DFT-r2SCAN predicts that the (10-10) face of beta-diniobium carbide (20.2 Å slab) has a density of states within about 0.2 eV of the Fermi level of 0.478 states/eV per atom.
r²SCAN+rVV10 gives the (001) face of monoclinic PtNi3Si4 (platinum nickel silicide) [P21/m] (11.3 Å slab) a density of states within about 0.2 eV of the Fermi level of 0.305 states/eV per atom.
DFT-PBEsol gives the (101) face of eta-manganese(II) nitride (10.9 Å slab) (remark: not the ground state; doubtful: the cells may be in different spin or electronic states, so their differences needn't come from the stated change) a density of states within about 0.2 eV of the Fermi level of 0.838 states/eV per atom, a spin polarisation near the Fermi level of 11.92 % and a largest spin moment on one atom of 2.173 μB.
DFT-r2SCAN gives hexagonal Hf-Zr-Pd-In compound HfZrPd4In2 [P-6m2] a density of states within about 0.2 eV of the Fermi level of 0.560 states/eV per atom.
DFT-r2SCAN predicts that the (110) face of cubic Sr-Ca-Au-Ag compound SrCaAuAg [F-43m] (5.2 Å slab) (remark: doubtful) has a density of states within about 0.2 eV of the Fermi level of 0.704 states/eV per atom.
DFT-PBEsol gives ScZrSi [P4/nmm] a density of states within about 0.2 eV of the Fermi level of 0.812 states/eV per atom, a shear modulus (Hill average) of 45.58 GPa, a Young's modulus (Hill average) of 118.4 GPa, an elastic constant C11 of 129.2 GPa, an elastic constant C12 of 86.24 GPa and an elastic constant C13 of 60.04 GPa.
DFT-HSE06 gives the (001) face of tetragonal HfTaSi (hafnium tantalum silicide) [I4/mmm] (7.2 Å slab) a density of states within about 0.2 eV of the Fermi level of 0.445 states/eV per atom.
PBEsol+SOC predicts that the (101) surface of UCuSb2 [P4/nmm] (7.8 Å film) has a density of states within about 0.2 eV of the Fermi level of 1.777 states/eV per atom, a largest spin moment on one atom of 1.862 μB and a largest orbital moment on one atom, in size of 2.876 μB.
DFT-PBEsol predicts that a (010) slab of Ti-Ru-Al compound TiRu3Al2 (film thickness ~13 Å, {110}-oriented with respect to the parent cubic axes, Ag in place of the outermost Al) has a density of states within about 0.2 eV of the Fermi level of 0.986 states/eV per atom.
optB88-vdW gives cubic Mg-Ir-In compound MgIr2In [Fm-3m] a density of states within about 0.2 eV of the Fermi level of 0.294 states/eV per atom and a mean Fermi velocity of 8.828 10⁵ m/s.
r²SCAN+rVV10 gives the (010) surface of WCo5Pt6 [Cmmm] (17.0 Å film) a density of states within about 0.2 eV of the Fermi level of 0.621 states/eV per atom, a spin polarisation near the Fermi level of -35.98 % and a largest spin moment on one atom of 2.195 μB.
DFT-r2SCAN predicts that the (101) face of tetragonal Ir-Ga-Al compound Ir3Ga2Al [P4/mmm] (8.6 Å slab) has a density of states within about 0.2 eV of the Fermi level of 0.294 states/eV per atom.
BEEF-vdW predicts that trigonal LaScPt2Ge2 (lanthanum scandium platinum germanide) [P-3m1] has a density of states within about 0.2 eV of the Fermi level of 0.397 states/eV per atom.
r²SCAN+SOC gives the (11-20) face of rhombohedral ordered SrMg0.5Zn0.5 [R3m] (9.5 Å slab) a density of states within about 0.2 eV of the Fermi level of 1.015 states/eV per atom.
DFT (LDA) predicts that the (11-20) surface of SrIrCoO6 [P312] (7.6 Å film) (remark: doubtful) has a density of states within about 0.2 eV of the Fermi level of 0.403 states/eV per atom, a spin polarisation near the Fermi level of -18.14 % and a largest spin moment on one atom of 1.475 μB.
DFT (LDA) gives the (101) surface of CaNi2Cu4 [I4/mmm] (11.3 Å film) a density of states within about 0.2 eV of the Fermi level of 0.537 states/eV per atom.
DFT (LDA) predicts that a (110) slab of Nb-W-Mo compound Nb4W3Mo4 (approximately 9 Å thick, indexed in the ordered unit cell, with Ta on the outermost W sites) has a density of states within about 0.2 eV of the Fermi level of 0.783 states/eV per atom.
HISS predicts that the (110) face of tetragonal Sc-Ir-Pt compound Sc2IrPt [P4/mmm] (9.1 Å slab) (remark: doubtful) has a density of states within about 0.2 eV of the Fermi level of 0.524 states/eV per atom.
DFT-r2SCAN predicts that the (11-20) face of hexagonal InV4C2Sb [P-6m2] (7.7 Å slab) has a density of states within about 0.2 eV of the Fermi level of 0.719 states/eV per atom.
DFT-HSE06 predicts that the (10-10) surface of Sc2Mn3Ge [P63/mmc] (4.2 Å film) has a density of states within about 0.2 eV of the Fermi level of 0.439 states/eV per atom, a spin polarisation near the Fermi level of 5.66 % and a largest spin moment on one atom of 3.953 μB.
HSEsol gives the (100) face of tetragonal Np-Ni-In compound Np2Ni2In [P4/mbm] (3.5 Å slab) (remark: not the ground state) a density of states within about 0.2 eV of the Fermi level of 0.498 states/eV per atom, a spin polarisation near the Fermi level of 13.03 % and a largest spin moment on one atom of 3.642 μB.
r²SCAN+SOC gives SrPt2In2 [P21/m] a density of states within about 0.2 eV of the Fermi level of 0.463 states/eV per atom.
r²SCAN+SOC gives the (11-20) face of hexagonal Sr-Zn-Ga compound SrZnGa [P63/mmc] (6.8 Å slab) (remark: doubtful) a density of states within about 0.2 eV of the Fermi level of 0.725 states/eV per atom.
r²SCAN+SOC gives the (10-10) face of trigonal Ti-Ru-Ga compound Ti2Ru3Ga [P-3m1] (7.4 Å slab) a density of states within about 0.2 eV of the Fermi level of 0.532 states/eV per atom.
DFT-HSE06 predicts that NiNb2S6 [C2/m] has a density of states within about 0.2 eV of the Fermi level of 0.083 states/eV per atom.
DFT-HSE06 predicts that the (100) surface of Sc2HfGe2 [P4/mbm] (3.6 Å film) has a density of states within about 0.2 eV of the Fermi level of 0.772 states/eV per atom.
DFT-PBEsol gives the (0001) surface of Nb3W [R-3m] (4.6 Å film) a density of states within about 0.2 eV of the Fermi level of 1.069 states/eV per atom.
DFT-r2SCAN gives tetragonal Au-Cu compound Au4Cu [I4/m] a density of states within about 0.2 eV of the Fermi level of 0.265 states/eV per atom.
DFT-PBEsol gives the (110) face of orthorhombic Y-Ni compound Y2Ni3 [Cmce] (4.4 Å slab) a density of states within about 0.2 eV of the Fermi level of 0.779 states/eV per atom.
DFT-HSE06 predicts that a (100) film of YNi2Sb2 (about 9 Å thick (on the ordered crystal's own axes), with Cu for the outermost Ni) has a density of states within about 0.2 eV of the Fermi level of 0.396 states/eV per atom.
rev-vdW-DF2 predicts that the (001) face of monoclinic Ta-Nb compound Ta10Nb [C2/m] (14.2 Å slab) has a density of states within about 0.2 eV of the Fermi level of 1.188 states/eV per atom.
DFT-PBEsol gives the (001) surface of Co5Ni2 [C2/m] (16.2 Å film) a density of states within about 0.2 eV of the Fermi level of 1.061 states/eV per atom, a spin polarisation near the Fermi level of -68.44 % and a largest spin moment on one atom of 1.985 μB.